DFT results

Crystal	Symmetry	Functional	Result
calcium nickel platinum silicide (CaNiPtSi$_2$)	I$\bar{4}$m2, #119	r2SCAN	average volume per atom 16.3 A^3/atom
strontium chromium molybdenum oxide (Sr$_4$CrMoO$_8$)	C2/m, #12	r2SCAN+U	m*$_{DOS}$ (electrons) 7.0 m0; N$_C$ (300 K) 4.6e+20 per cm³; energy of the next same-spin conduction band above the lowest conduction band 0.01 eV; hole effective mass 6.5 m0; hole density-of-states effective mass 6.3 m0; N$_v$ at 300 K 4e+20 per cm³
AgTeO$_3$	P2$_1$/c, #14	r2SCAN shifted to the HSE06 gap	refractive index at 589 nm in a direction 53° from the a axis 2.16; refractive index n for 589 nm light polarised at 24° to the c axis 2.27; refractive index for 589 nm light polarised parallel to the b-axis 2.36
silver nickel fluoride (Ag$_2$Ni$_3$F$_8$)	C2/m, #12	r2SCAN+U shifted to the HSE06 gap	threshold energy for direct absorption of 1 per micrometer 4.98 eV; computed energy difference ΔE (absorption onset minus band gap) 0.87 eV; threshold energy for direct absorption of 10 per micrometer 5.82 eV; linear absorption coefficient (direct transitions, 589 nm) 0.00 per μm; ideal solar cell efficiency η (thickness L = 0.5 μm, direct absorption) 0.0 %
intermetallic Fe$_2$AuAl$_3$	P4/mmm, #123	r2SCAN	main component V$_{zz}$ of the EFG tensor at Fe 2.38 ×10²¹ V/m²; EFG asymmetry parameter η at the Fe site 0.00
LuYO$_4$	Cm, #8	r2SCAN	elastic constant C$_{46}$ 9.1 GPa
SrAu3Ga3	Pmmn	r2SCAN	width of the hyperbolic region 0.00 eV; absorptive part ε$_2$ of the interband dielectric function averaged from 800 to 2500 nm 50
gallium iridium oxide (GaIrO$_4$)	P2$_1$/c, #14	r2SCAN	absolute value of the spin moment μ$_S$ at the Ir site (SOC included) 0.38 μ_B
V2Pt3	I4/mmm	r2SCAN	volume scaling exponent of the magnetic moment 4.92; modulus of hydrostatic compression 225 GPa
Sr2YNi2AlO7	Ima2	r2SCAN+U	main component V$_{zz}$ of the EFG tensor at Sr 3.81 ×10²¹ V/m²; EFG asymmetry parameter η at the Sr site 0.67; absolute value of the nuclear quadrupole coupling constant of strontium 28.1 MHz; highest NQR transition frequency for Sr 4.51 MHz; main component V$_{zz}$ of the EFG tensor at Y -3.87 ×10²¹ V/m²; EFG asymmetry parameter η at the Y site 0.07
W5RhIr4	P4/mmm	r2SCAN	bare conduction-electron plasma energy E$_p$ 7.00 eV; minimum unscreened plasma energy over polarizations 5.94 eV; lowest plasmon frequency 9.46 eV; solar-weighted absorptance of an optically thick sample 37 %; visible light transmission (VLT) through a 10 nm film 13 %; width of the hyperbolic region 0.00 eV
intermetallic ScCo$_5$	F$\bar{4}$3m, #216	r2SCAN	average volume per atom 12.5 A^3/atom
intermetallic CeAuZn	Pnma, #62	r2SCAN	ħω_p 2.98 eV; root mean square (RMS) electron velocity on the Fermi surface 3.72 ×10⁵ m/s; ρ·λ 22.1 ×10⁻¹⁶ Ω m²; smallest principal plasma frequency 2.78 eV; largest principal plasma frequency 3.31 eV; resistivity scaling figure of merit ρλ for the best axis 19.6 ×10⁻¹⁶ Ω m²
intermetallic PtInGa$_3$	P2$_1$/m, #11	r2SCAN	first-neighbor distance r(Pt–Ga) 2.51 Å; Ga–Ga nearest-neighbor distance 2.56 Å; first-neighbor distance r(Pt–In) 2.84 Å
cesium sodium titanium oxide (CsNaTiO$_3$)	Cmcm, #63	r2SCAN	energy separation ΔE to the next valence band 0.04 eV
lead yttrium silver sulfide (PbYAgS$_3$)	C2/m, #12	r2SCAN	energy separation ΔE to the next valence band 0.21 eV
Pd$_4$SrSbAs$_2$	P4/mmm, #123	r2SCAN	maximum ρλ over the transport axes 17.2 ×10⁻¹⁶ Ω m²
intermetallic RuAl$_8$	I4/mmm, #139	r2SCAN	imaginary part of the interband dielectric function at 0.5 eV 142; imaginary part of the interband dielectric function at 0.75 eV 109; imaginary part of the interband dielectric function at 1 eV 65; imaginary part of the interband dielectric function at 1.25 eV 44; imaginary part of the interband dielectric function at 1.5 eV 35; imaginary part of the interband dielectric function at 2 eV 29
Ba2AtBr3	P-4m2	r2SCAN with spin–orbit coupling	energy separation of the spin-split valence bands 0.00 meV; energy separation of the spin-split conduction bands 0.00 meV
AuTe₂Br	Cm	r2SCAN+rVV10	first-neighbor distance r(Au–Te) 2.69 Å; first-neighbor distance r(Te–Br) 2.95 Å
barium palladium zinc germanide (BaPdZnGe$_2$)	I$\bar{4}$m2, #119	r2SCAN	per-atom electron population of the occupied Ba(5p) states 6.0; Ba 5p-band center vs. E$_F$ (occupied states) -13.23 eV; per-atom electron population of the occupied Pd(4d) states 9.4; Pd 4d-band center vs. E$_F$ (occupied states) -3.03 eV; per-atom electron population of the occupied Zn(3d) states 10; Zn 3d-band center vs. E$_F$ (occupied states) -7.46 eV
Cu2MnSiTe4	I-42m	r2SCAN+rVV10	conduction-band effective mass 1.60 m0
AlZnSbTe	R3m, #160	r2SCAN+rVV10 shifted to the HSE06 gap	computed energy difference ΔE (absorption onset minus band gap) 0.31 eV; threshold energy for direct absorption of 10 per micrometer 3.12 eV; linear absorption coefficient (direct transitions, 589 nm) 0.22 per μm; ideal solar cell efficiency η (thickness L = 0.5 μm, direct absorption) 14.7 %
Pu$_3$Rb$_4$SbTe$_8$	R$\bar{3}$m, #166	r2SCAN+rVV10	absolute value of the spin moment μ$_S$ at the Pu site (SOC included) 4.80 μ_B; net spin moment with SOC 14.59 μB per formula unit